Calculated properties

At the r2SCAN level, MgRhAs (Pnma) shows a heat of formation of -0.64 eV atom⁻¹. According to r2SCAN+rVV10, iridium(III) fluoride (C2/m, No. 12) has a density ρ of 7.78 g/cm^3, a ΔE vs. competing phases of 102 meV/atom and an E_coh per atom of 4.01 eV atom⁻¹. At the the learned potential PET-MAD (on structures that it relaxed and DFT didn't) level, vacancy-ordered double perovskite cesium tin(IV) bromide (ion: Cs, by: vacancy) shows a MLIP energy barrier for cesium migration via the vacancy mechanism of 1.47 eV and a 3D percolation barrier for cesium vacancy hopping, computed with a machine-learning force field (MLFF) of 1.47 eV. According to HSE (25% exact exchange, 33% in cubic BN) defect energies in mass action, 10^18.75 cm⁻³ Be-doped BAs from growth at 900 °C and anion share 1 (remark: an upper limit) has a log₁₀ of the charge carried by compensating defects in e per cm³ of 12. According to r2SCAN+rVV10, the (001) surface of GaZrTe (I4/mmm) has a surface formation energy of 0.57 J/m2. According to r2SCAN+rVV10, lithium nitridotungstate (P42/nmc, No. 137) has a net magnetization of 0.00 μB per atom. According to PBE, the (20-21) face of cerium boride (CeB2) (P6/mmm, No. 191) has a surface formation energy of 1.84 J/m2. At the r2SCAN level, ZrNiGa2 (I4mm) shows a heat of formation of -0.63 eV atom⁻¹. According to VASP (HSE06 single points, Freysoldt), Sn-adjacent fourfold vacancy in the ZrO2 lattice at a Δμ(O) of −2 eV has a thermodynamic trap depth for the first electron of 2.02 eV, a relaxation energy (1st e⁻) of 1.81 eV and an effective correlation energy U_eff of -0.717 eV. At the r2SCAN+rVV10 level, thorium tin fluoride (ThSnF8) (Pmm2, No. 25) shows a density ρ of 5.54 g/cm^3, a ΔE vs. competing phases of 87 meV/atom and an E_coh per atom of 5.17 eV atom⁻¹. According to GW (G₀W₀@r2SCAN), Sr2CN2Cl2 (C2/m, No. 12) has a calculated band gap E_g of 6.57 eV. At the PBE level, LaPdSi2 (Cmcm) shows a heat of formation of -0.86 eV atom⁻¹. According to the learned potential PET-MAD (on structures that it relaxed and DFT didn't), NaMgH3 (Pnma) (ion: H, by: vacancy) has a MLIP energy barrier for hydrogen migration via the vacancy mechanism of 0.28 eV and a 3D percolation barrier for hydrogen vacancy hopping, computed with a machine-learning force field (MLFF) of 0.30 eV. According to r2SCAN, intermetallic SrAgBi (P4/nmm, No. 129) has a density ρ of 7.49 g/cm^3, a ΔE vs. competing phases of 39 meV/atom, an E_coh per atom of 3.00 eV atom⁻¹ and a DOS(E_F) of 0.03 per eV per atom. According to r2SCAN, Cu7Sn2S8 (Amm2) has a net magnetization of 0.00 μB per atom. At the r2SCAN+rVV10 level, sodium yttrium titanium oxide (NaYTiO4) (P-421m, No. 113) shows a net magnetization of 0.00 μB per atom.